According to DFT-PBEsol, the (0001) surface plane of rhombohedral Pd3 S2 (R32) (10.3 Å film) has a N(E) within ~0.2 eV of E_F of 0.567 states/eV per atom. According to DFT-PBEsol, the (001) surface of KGaH2 (Cmcm) (4.5 Å film) has a VBM depth below vacuum of 3.3 eV. According to DFT-PBEsol, the (0 1 0) surface plane of monoclinic Ca1 Nb2 O6 (C2/m) (7.6 Å film) has a VBM depth below vacuum of 6.6 eV. At the DFT (r2SCAN) level, Mg substituting for Cr in L12 CrPt3 (Pm-3m) (1 in 8) shows a unit cell dimension a of 3.899 Å, a ⟨d_NN⟩ (dopant site, 12-fold coordination) of 2.770 Å and a ΔV/V (per-atom volumes) of 0.386 %.